Simulation summary

| formula | space group | method | remark | result |
|---|---|---|---|---|
| Ta₂CdC (tantalum cadmium carbide) | P6₃/mmc | DFT-PBEsol | - | intrinsic resistivity at 300 K 39.9 micro-ohm cm |
| Mg4Zn2Te3S3 | P1 | DFT-PBEsol | - | polycrystalline transverse sound velocity 2.156 km/s; θD from elastic constants 243.8 K |
| La-Ni compound LaNi | P2₁/m | DFT-HSE06 | - | average DOS within approximately ±0.4 eV of the Fermi level 0.665 states/eV per atom |
| HfCoNiSi₂ (hafnium cobalt nickel silicide) | I-4m2 | DFT-PBEsol | - | average DOS within approximately ±0.2 eV of the Fermi level 0.694 states/eV per atom; spin polarization P close to the Fermi level 6.69 %; G_VRH 88.70 GPa; E_VRH 229.8 GPa; elastic tensor component C11 268.7 GPa; elastic tensor component C12 107.5 GPa |
| Ba₂CuSe₃ (barium copper selenide) | Immm | r²SCAN+D4 | doubtful: it includes the strain energy of another functional's geometry | formation energy from the elements -1.59 eV atom⁻¹ |
| TiRuWN3 | P-6 | DFT-PBEsol | - | formation energy from the elements -0.66 eV atom⁻¹ |
| Nb3WCN2 | Imm2 | r²SCAN+SOC | - | cell volume per atom 11.8 Å³/atom |
| CuAl₄InO₈ (copper aluminum indium oxide) | R3m | SevenNet-0 (machine-learned potential) | - | minimum optical phonon frequency ω_min at the Γ point (imaginary modes negative) 92.50 1/cm |